r2SCAN gives SnPt6Ti (P4/mmm) (no spin) a formation energy of -0.66 eV per atom.